{"compound": "a-InGaZnO4 obtained at a quenching rate of 270 K ps⁻¹", "system": "Ga atom (bonded to 5 O; 3.35 Å from the defect) at interstitial H (charge +1; as a hydroxyl; nearest metals Ga at 2.4 Å, Zn at 2.5 Å, Ga at 3.2 Å, Ga at 3.3 Å and In at 3.4 Å)", "method": "LAK on r2SCAN geometries", "remark": "such values missed their lab check; a learned potential made the glass; the sign means little, as η is near 1", "nuclear quadrupole coupling constant C_Q of ⁷¹Ga [MHz]": -19.8}
{"compound": "non-crystalline In-Ga oxide of metal composition In:Ga = 1:2", "system": "Ga atom (bonded to 5 O at 1.87 to 2.09 Å), quenched sample no. 5, free of defects", "method": "r2SCAN with semicore states", "remark": "such values missed their lab check; a learned potential made the glass", "nuclear quadrupole coupling constant C_Q of ⁷¹Ga [MHz]": 16.1}
{"compound": "non-crystalline Ga-Zn oxide of metal composition Ga:Zn = 1:1", "system": "Ga atom (bonded to 4 O at 1.81 to 1.90 Å) (the 3rd highest in coupling of 3 such), quenched sample no. 3, free of defects", "method": "r2SCAN with semicore states", "remark": "such values missed their lab check; a learned potential made the glass", "nuclear quadrupole coupling constant C_Q of ⁷¹Ga [MHz]": 17.0}
{"compound": "amorphous In-Ga-Zn-O (In:Ga:Zn = 1:4:1)", "system": "Ga atom (bonded to 4 O; 3.98 Å from the defect) at an O vacancy holding one H (charge +1; as H on metal; the missing O was bonded to 1 In and 2 Ga; nearest metals Ga at 1.8 Å, Ga at 1.9 Å, In at 2.4 Å, Ga at 3.2 Å and Ga at 3.5 Å)", "method": "r²SCAN", "remark": "such values missed their lab check; a learned potential made the glass", "nuclear quadrupole coupling constant C_Q of ⁷¹Ga [MHz]": -20.3, "electric-field-gradient (EFG) asymmetry η": 0.56}